First-principles data

Sc5Ag4Zn(101) surface (space group P4/mmm, #123), 13.2 Å thick film / r2SCAN+D3(BJ)-ATM / average DOS within approximately ±0.2 eV of the Fermi level: 0.828 states/eV per atom